At the r2SCAN level, MgAu3Zn4 (space group Immm, #71) shows a DOS at EF with SOC of 0.23 per eV per atom.

At the HSE06 level, RbGaPaBr6 (space group P-31c, #163) shows a calculated lowest direct bandgap of 3.40 eV.